First-principles data

Sr4Sb2N, (100) slab, ≈10-Å-thick layer with the outermost Sb substituted by Bi, indices in the ordered crystal's lattice basis by r2SCAN => work function 3.68 eV
PdScSi (11-20) (P-6m2), 10.6 Å thick layer by PBEsol (remark: doubtful: the cells may differ in a second way, such as a distortion that only some of them made, so their differences needn't come from the stated change) => work function 4.22 eV
ScAsS (100) (P4/nmm), 9.1 Å thick layer by SCAN+rVV10 => work function 5.07 eV
ScPd7Ga2 (I4/mmm), (100) surface, 4.0 Å film by HSE06 => work function 4.45 eV
Zn8Pt2Mn (010) (Immm), 7.0 Å thick layer by optB88-vdW (remark: not the ground state) => work function 4.14 eV
Ni3Te2Se4 (010) (C2/m), 5.5 Å thick layer by r2SCAN => work function 5.03 eV
CuFe4Hf5 (101) (P4/mmm), 9.1 Å thick layer by r2SCAN => work function 3.88 eV
Cr2Ti2C3 (001) (C2/m), 9.6 Å thick layer by LDA (remark: doubtful: the result may owe much to the strain of another method's geometry) => work function 3.81 eV